First-principles data

the gas-phase electron-impact dissociative ionization e + SnCl2(AsH3) → SnCl2⁺ + AsH3 + 2e was studied in CCSD(T)//ωB97X-D3(BJ) (remark: not checked against measurements), where its thermochemical threshold energy at 0 K equals 10.31 eV.
the unimolecular decomposition of CH2FCHF2(g) to CH2FCHF(g) and F(g) (parent molecule: 1,1,2-trifluoroethane) was studied in ωB97M-V//ωB97X-D3(BJ) (remark: not checked against measurements), where its bond dissociation energy at 0 K equals 5.06 eV.
the short-circuited Rh(111)/Pca2_1-Hf0.5Zr0.5O2(001)/Rh(111) heterostructure (8-cation-layer film, cation-ordered, fcc Rh electrodes strained to the film's lattice, monodomain, sharp interfaces, polarization referenced to the cubic fluorite phase) was studied in LDA on r2SCAN+rVV10 geometries (remark: the same calculation in r2SCAN+rVV10 missed its lab check; the electrode is strained by up to 5.4%; includes any change in the interface's bonding), where its change in the electron barrier on polarization switching (pointing away from the electrode minus toward it) equals -0.23 eV.
Within LAK + Boltzmann transport with a constant mean free path, potassium metal [#63] (structure optimized with r2SCAN, axes chosen so that c > b > a) (remark: not checked against measurements; in the main functional it relaxed into a higher symmetry) is found to have a transverse orbital magnetoresistance Δρ/ρ (averaged over three axes, with field times mean free path at 100 T nm) of 0.60 %, a transverse orbital magnetoresistance Δρ/ρ (averaged over three axes, with field times mean free path at 1000 T nm) of 8.3 %, a longitudinal orbital magnetoresistance Δρ/ρ (averaged over three axes, with field times mean free path at 100 T nm) of 0.004 % and a longitudinal orbital magnetoresistance Δρ/ρ (averaged over three axes, with field times mean free path at 1000 T nm) of 0.007 %.
Within DD-r2SCAN, F_{i} in baddeleyite-type hafnium dioxide (net magnetization 1 μB (q = 0), 0 μB (q = -1), metastable geometry for q = -1) is found to have a mass-weighted displacement ΔQ between the charge states (0/-1) of 4.19 amu^½ Å and a largest displacement of an atom between the charge states (0/-1) of 0.32 Å.
the unimolecular decomposition of SnCl2(g) to SnCl(g) and Cl(g) was studied in r2SCAN-D4//ωB97X-D3(BJ) (remark: not checked against measurements), where its bond dissociation energy at 0 K equals 3.97 eV.
Within transition-state theory on ωB97M-V//r2SCAN+rVV10, the reaction Ru(chd)(CO)3 → Ru(chd)(CO)2* + CO (Ru(chd)(CO)3 = tricarbonyl(1,3-cyclohexadiene)ruthenium) at a full inhibitor layer of (dimethylamino)trimethylsilane (bound by SiMe3(NMe2) + H* → SiC3H9* + C2H7N; 2.8 per nm²) on a-SiO2 with an OH site density of 4.1 sites/nm² (1.45 nm² supercell, gas pressure 10 Pa) (remark: not checked against measurements; a product has no bond to the surface, and might desorb; from a constrained structure, not a true saddle; one patch of a glass that a learned potential made; the slab has a lower form; with estimated vibrations) is found to have a log10 of the net rate per site in s⁻¹, ignoring competing reactions (150 °C) of -15.8, a log10 of the net rate per site in s⁻¹, ignoring competing reactions (250 °C) of -12.9 and a log10 of the net rate per site in s⁻¹, ignoring competing reactions (350 °C) of -10.8.
a tetragonal P4mm KNbO3(001) slab between two Ru-terminated RuAl(001) contacts held at the same potential (single-domain NbO2-terminated slab, 17 cation layers thick, CsCl-type RuAl constrained to the slab's in-plane lattice, abrupt contacts) was studied in LDA on r2SCAN+rVV10 geometries (remark: the same calculation in HSE06 missed its lab check; the electrode is strained by up to 5.8%; sensitive to the k-mesh; carriers spilled into the film in r2SCAN+rVV10, so barriers and fields reflect a pinned band edge, not the interface), where its electron barrier (interface that the polarization points away from) equals 0.30 eV, its electron barrier (interface that the polarization points toward) equals -0.42 eV, its hole barrier (interface that the polarization points away from) equals 1.21 eV and its hole barrier (interface that the polarization points toward) equals 1.93 eV.
An O atom (bonded to 4 In; 3.77 Å from the defect) at an O vacancy holding two H (charge +2; as one H on metal and a hydroxyl; the missing O was bonded to 1 In and 2 Ga; nearest metals In at 1.8 Å, Ga at 1.8 Å, Ga at 2.7 Å, Ga at 2.9 Å and Ga at 3.5 Å) in amorphous indium gallium oxide with an atomic In:Ga ratio of 3:1 was studied in LAK on r2SCAN geometries (remark: such values missed their lab check; a learned potential made the glass), where its quadrupole coupling C_Q of ¹⁷O equals 1.91 MHz.
Within DFT-r2SCAN, Nb3Be2 [#127] (remark: not checked against measurements) is found to have a product ρλ of resistivity and mean free path (constant mean free path, along a) of 10.7 ×10⁻¹⁶ Ω m², a product ρλ of resistivity and mean free path (constant mean free path, along c) of 7.52 ×10⁻¹⁶ Ω m² and a product ρλ of resistivity and mean free path (constant mean free path, averaged over directions) of 9.39 ×10⁻¹⁶ Ω m².
An H atom (neighbours In at 1.92 Å (which has 5 O), In at 2.17 Å (5 O); nearest O at 2.53 and 2.60 Å) at an O vacancy holding two H (charge 0; as two H on metals; the missing O was bonded to 2 In and 2 Zn; nearest metals Zn at 2.1 Å, In at 2.2 Å, Zn at 2.6 Å, In at 3.2 Å and Ga at 3.4 Å) in low-density a-InGaZnO4 (ρ = 5.24 g/cm³) was studied in DFT-r2SCAN (remark: such values missed their lab check, which had only other elements; a learned potential made the glass; includes a lasting rearrangement of the glass), where its quadrupole coupling C_Q of ²H equals 0.032 MHz and its field-gradient asymmetry η equals 0.59.
Within transition-state theory on HSE06-D3(BJ)//r2SCAN+rVV10, the reaction O-H* + RuO4 → O-RuO3(OH)* on OH-functionalized 4H-SiC(0001) with one group on each top-layer Si atom (0.98 nm² supercell, gas pressure 10 Pa) (remark: r2SCAN+rVV10 missed its lab check on sticking probabilities; a higher saddle may lie on the way; an electron probably moves on adsorption; on the hexagonally stacked one of this polytype's two terraces; the path was followed in a higher electronic state; the product can fall back, so it assumes a further step that takes 1 s) is found to have a log10 of the net rate per site in s⁻¹, ignoring competing reactions (150 °C) of -25.7, a log10 of the net rate per site in s⁻¹, ignoring competing reactions (250 °C) of -23.2, a log10 of the net rate per site in s⁻¹, ignoring competing reactions (350 °C) of -21.5 and a log10 of the net rate per site in s⁻¹, ignoring competing reactions (450 °C) of -20.2.
Within DFT-r2SCAN, a Ga atom (neighbours O at 1.83, 1.83 and 1.92 Å; nearest metal In at 3.05 Å; 1.63 Å from the defect) with the most spin in its sphere at an O vacancy (charge +1; the missing O was bonded to 2 In, 1 Ga and 1 Zn; nearest metals Ga at 1.6 Å, In at 2.2 Å, In at 2.3 Å, Zn at 2.6 Å and Ga at 3.2 Å) in amorphous phase of In-Ga-Zn-O with 3:1:1 cation stoichiometry (remark: not checked against measurements; a learned potential made the glass; the structure isn't a minimum in HSE06; it may ionize in a larger cell; this method's Ga and In couplings were 30 to 70% too small in two measured radicals; the isotropic part lacks core polarization; this form is never the stable one in HSE06) is found to have an isotropic ⁶⁹Ga hyperfine coupling of 2142 MHz, a principal ⁶⁹Ga hyperfine value (smallest in size) of 2079 MHz, a principal ⁶⁹Ga hyperfine value (middle in size) of 2083 MHz and a principal ⁶⁹Ga hyperfine value (largest in size) of 2265 MHz.
Within ωB97X-D3(BJ), the exchange reaction SiHCl3(g) + BH3(g) → SiH2Cl2(g) + BH2Cl(g) is found to have a Si-H distance (new bond in the first product) of 1.47 Å, a Si-H Mayer bond order (new bond in the first product) of 0.94 and a Hirshfeld charge on the Si in the first product of 0.35 e.
Ge-alloyed polar Pca2₁ Hf0.5Zr0.5O2 with Ge on 3.12% of cation sites (σ = 0, single SQS configuration, Zr16Hf15GeO64) was studied in r2SCAN+rVV10, where its mean Born effective charge of Ge equals 4.42 e, its mean Born effective charge of Hf equals 5.25 e, its mean Born effective charge of Zr equals 5.32 e and its mean Born effective charge of O equals -2.63 e.
The reaction SiH2Cl2(g) → SiH2Cl* + Cl* (dissociative adsorption) at two neighbouring rebonded atoms at a step's foot (bare Ge and bare Ge) on otherwise H-saturated Si(001)(2×1) containing rebonded SB steps (surface supercell of 4.73 nm²) was studied in RPBE//r2SCAN+rVV10 (remark: r2SCAN+rVV10 missed its lab check on barriers), where its activation barrier (from the adsorbed state) equals 0.34 eV, its transition-state energy (relative to the separated reactants) equals 0.34 eV and its reverse barrier equals 1.54 eV.